{"formula": "ordered Zr₀.₇₅Ti₀.₂₅N", "sg": "No. 164", "case": "(10-10) slab", "xc": "DFT (r2SCAN)", "E_vac − E_F [eV]": 3.2}
{"formula": "Rb₃Au₇", "sg": "No. 65", "case": "(110) slab", "xc": "DFT (r2SCAN)", "E_vac − E_F [eV]": 2.6}
{"formula": "PaTe₅", "sg": "No. 63", "case": "(010) slab", "xc": "r²SCAN+rVV10", "E_vac − E_F [eV]": 4.5}
{"formula": "Sr₃Ir", "sg": "No. 63", "case": "(010) slab", "xc": "r²SCAN+rVV10", "E_vac − E_F [eV]": 2.9}
{"formula": "K₂HfReO₆", "sg": "No. 225", "case": "(210) slab", "xc": "r²SCAN+rVV10", "E_vac − E_F [eV]": 3.2}
{"formula": "WMo₆", "sg": "No. 166", "case": "(01-18) slab", "xc": "r²SCAN+D4", "E_vac − E_F [eV]": 3.9}
{"formula": "Ce₃MnC₃", "sg": "No. 63", "case": "(001) slab", "xc": "DFT (r2SCAN)", "E_vac − E_F [eV]": 2.7}
{"formula": "CaCu₄Au", "sg": "No. 187", "case": "(11-20) slab", "xc": "DFT (r2SCAN)", "E_vac − E_F [eV]": 3.9}
{"formula": "La₃MgSb₅", "sg": "No. 193", "case": "(0001) slab", "xc": "DFT (r2SCAN)", "E_vac − E_F [eV]": 4.0}
{"formula": "Sc₂SbTe", "sg": "No. 166", "case": "(10-17) slab", "xc": "r²SCAN+rVV10", "E_vac − E_F [eV]": 3.8}
{"formula": "Li2MgB3", "sg": "P63/mmc", "case": "(10-10) surface", "xc": "r²SCAN+rVV10", "E_vac − E_F [eV]": 3.1}
{"formula": "ZnSc₉N₁₀", "sg": "No. 83", "case": "(310) slab", "xc": "DFT (r2SCAN)", "E_vac − E_F [eV]": 4.2}
{"formula": "KHg", "sg": "No. 2", "case": "(010) slab", "xc": "DFT (r2SCAN)", "E_vac − E_F [eV]": 2.2}
{"formula": "TiOSe", "sg": "No. 87", "case": "(310) slab", "xc": "r²SCAN+rVV10", "E_vac − E_F [eV]": 5.5}
{"formula": "VWMo", "sg": "No. 156", "case": "(11-20) slab", "xc": "DFT (r2SCAN)", "E_vac − E_F [eV]": 4.7}
{"formula": "LiCrN₂", "sg": "No. 122", "case": "(101) slab", "xc": "DFT (r2SCAN)", "E_vac − E_F [eV]": 3.7}
{"formula": "FeIr₈", "sg": "No. 139", "case": "(211) slab", "xc": "DFT (r2SCAN)", "E_vac − E_F [eV]": 5.0}
{"formula": "MgTa₃N₄", "sg": "No. 194", "case": "(0001) slab", "xc": "DFT (r2SCAN)", "E_vac − E_F [eV]": 3.5}
{"formula": "CoNi₃", "sg": "No. 194", "case": "(20-21) slab", "xc": "DFT (r2SCAN)", "E_vac − E_F [eV]": 4.8}
{"formula": "CrTc2C2", "sg": "P63/mmc", "case": "(10-10) surface, no spin", "xc": "DFT (PBEsol)", "E_vac − E_F [eV]": 4.9}
{"formula": "Fe₃Rh", "sg": "No. 139", "case": "(211) slab", "xc": "DFT (r2SCAN)", "E_vac − E_F [eV]": 4.3}
{"formula": "RaAg", "sg": "No. 63", "case": "(010) slab", "xc": "DFT (r2SCAN)", "E_vac − E_F [eV]": 2.2}
{"formula": "NbMo2C2", "sg": "Cmcm", "case": "(011) surface", "xc": "DFT (PBEsol)", "E_vac − E_F [eV]": 4.2}
{"formula": "KCu₂Se₂", "sg": "No. 139", "case": "(102) slab", "xc": "r²SCAN+rVV10", "E_vac − E_F [eV]": 4.2}